First-principles data

r2SCAN run on wurtzite GaN (space group P63mc), As(N)–F(N) complex, charge 0, atom: As with 4 Ga at 2.27 to 2.33 Å, part of the defect finished: Bader charge of As (ground state) = -0.93 e
r2SCAN run on diamond-cubic Ge (space group Fd-3m), Al(Ge)–As(Ge) complex, at the measured lattice, charge 0, atom: As with 1 Al at 2.48 Å and 3 Ge at 2.48 Å, part of the defect finished: Bader charge of As (ground state) = -0.76 e
r2SCAN run on zinc-blende GaAs (space group F-43m), Zn on Ga's site, charge -1, atom: As with 3 Ga at 2.43 Å and 1 Zn at 2.44 Å, 2.4 Å from the defect finished: Bader charge of As (ground state) = -0.68 e, change in the Bader charge of As (from the perfect crystal) = -0.01 e
r2SCAN run on cubic BAs (space group F-43m), Zn on B's site, charge -1, atom: As with 3 B at 2.05 Å and 1 Zn at 2.27 Å, 2.3 Å from the defect finished: Bader charge of As (ground state) = -0.28 e, change in the Bader charge of As (from the perfect crystal) = -0.11 e
r2SCAN run on 4H-SiC (space group P63mc), As(Si)–N(C) complex, 4H polytype, charge 0, on the Si site with 4 C at 1.88 to 1.89 Å and the C site with 4 Si at 1.88 to 1.90 Å, atom: As with 3 C at 1.96 to 1.98 Å, part of the defect finished: Bader charge of As (ground state) = 0.81 e
r2SCAN run on CuAu-type In0.5Ga0.5As, point defect Ti(Ga), alternating In and Ga (001) planes (real alloy largely random), charge state +1 finished: Bader charge of As (mean over 4 atoms 2.5 Å from the defect's centre) = -0.88 e, Bader charge of In (mean over 8 atoms 4.2 Å from the defect's centre) = 0.71 e, Bader charge of Ga (mean over 4 atoms 4.2 Å from the defect's centre) = 0.68 e
r2SCAN on r2SCAN+rVV10 geometries run on TiSi2(001) (Strukturbericht C54, clean surface), As atom (bonded to 3 H, and to Ti of the surface) of intact adsorbed AsH3, coverage 0.64 × 10¹⁴ cm⁻² (remark: the thin slab distorts; the surface is metastable, as it has a lower form; at best metastable, as a reacted form is lower) finished: Bader charge of As (ground state) = 0.62 e, Bader charge of As (with the core hole, counting its charge) = 0.33 e, adsorbate's gain of Bader electrons with the core hole (which overstates the charge transfer) = 0.71
r2SCAN run on B3 AlAs, point defect H(i), q = -1 finished: Bader charge of As (mean over 2 atoms 4.6 Å from the defect's centre) = -1.94 e, Bader charge of Al (one atom 4.7 Å from the defect's centre) = 2.00 e